First-principles data

We ran LDA on NaCl-type YAs and found that its density of states within about 0.4 eV of the Fermi level is 0.114 states/eV per atom.
We ran PBE on the zinc-blende SnGe (110) surface (H-terminated 8.6 Å slab) and found that its surface energy relative to the bulk and H2 molecules is 0.318 J/m².
We ran PBE on CuAu-ordered GaAlN2 and found that its volume is 11 Å³/atom.
We ran HSE06@PBE on an atomically thin sheet of Sn3Se2S4 (P-1) (thickness of 2 layers) and found that its calculated smallest direct gap is 2.099 eV.
We ran WC on SnGeSi4O12 (C2) and found that its hole mass (harmonic mean over directions) is 3.123 m_e and its energy of mixing from GeSi2O6 and SnSi2O6 in the C2 structure is 2.718 meV/atom.
We ran PBEsol on Mg2SiGeP4 (I-4) (remark: doubtful) and found that its mean electronic relative permittivity is 9.295 and its long-wavelength refractive index (mean over directions) is 3.049.
We ran RPBE on the Ni2GaBi (010) surface (Pmc21) (t_film = 12.0 Å) (remark: doubtful: it includes the strain energy of another functional's geometry) and found that its surface energy is 0.6 J/m2.
We ran LDA on Sc3InGaN5 (R3m) and found that its formation energy is -1.4 eV/atom.
We ran GFN1-xTB (tight binding) on Si2GeC (P-4m2) and found that its bulk modulus is 125 GPa.
We ran PBEsol on the Nb2CN (11-20) surface (R-3m) (t_film = 7.8 Å) and found that its work function is 3.8 eV.
We ran LDA on F substituting for O (FO) in ZnO (1 in every 18 substituted) and found that its lattice constant a is 3.201 Å, its lattice constant c is 5.189 Å, its mean distance from the doped site to its 4 nearest neighbours is 2.132 Å and its change in volume per atom is 1.609 %.
We ran PBE+D3(BJ) on an atomically thin sheet of BiSb3S3Te3 (Cm) (thickness of 2 layers) (remark: doubtful) and found that its electron affinity is 4.6 eV.
We ran PBEsol on a neutral Mg vacancy (VMg) in MgZn3O4 (Pm-3m) (supercell size: 32 atoms, reference: pure elements) and found that its formation energy is 7.1 eV.
We ran PBEsol on the (11-20) surface of PdPtTe2 (R3m) (4.0 Å film) and found that its electron affinity is 4.9 eV.
When CuNiRh4S8 (F-43m) is calculated with PET-OMat-S (machine-learned potential), the volume is 17 Å³/atom.
We ran MACE-MPA-0 (machine-learned potential) on In3Ga2Al2As7 (R3m) and found that its formation energy is -0.3 eV/atom.